{"compound": "Gd₂VAsO₈", "space_group": "Pmma, No. 51", "system": "(2+2) SL", "method": "GGA-PBEsol", "remark": "doubtful", "harmonic mean of the directional hole effective masses [mₑ]": 2.307}
{"compound": "AgCuZrS₃", "space_group": "Cmcm, No. 63", "method": "r²SCAN", "harmonic mean of the directional hole effective masses [mₑ]": 0.632}
{"compound": "Sr2GaNbO6", "space_group": "Fm-3m", "method": "N12", "harmonic mean of the directional hole effective masses [mₑ]": 1.265}
{"compound": "3R-AgAlO₂", "method": "HSE", "remark": "doubtful", "harmonic mean of the directional hole effective masses [mₑ]": 1.103}